Computed values

Within r2SCAN meta-GGA, Au3ScY2 (P4/mmm) is found to have a worst-axis ρ0λ of 17.4 ×10⁻¹⁶ Ω m².